Calculated properties

tetragonal Ta-Rh-Co compound TaRhCo2 [#123], +1.5% (100) biaxial strain by AM05 -> density of states within about 0.2 eV of the Fermi level 0.881 states/eV per atom, mean Fermi velocity 2.958 10⁵ m/s